Compound, Case, Functional, Remark, Initial-state O 1s binding-energy shift (relative to its element's mean in the defect-free film) [eV], Initial-state O 1s binding-energy shift (relative to the same atom without the defect) [eV]
amorphous In-Ga-Zn-O (In:Ga:Zn = 1:1:4), "O atom (bonded to 4 Zn; 3.21 Å from the defect) at an O vacancy holding one H (charge +1; as H on metal; the missing O was bonded to 1 In, 1 Ga and 2 Zn; nearest metals Ga at 1.9 Å, Zn at 2.0 Å, In at 2.5 Å, Zn at 2.6 Å and Zn at 3.3 Å)", r²SCAN, "not checked against measurements; a learned potential made the glass; without the cell's charged background, about 0.2 eV higher per unit of positive charge; with the core hole its sign may differ", -0.12, 0.13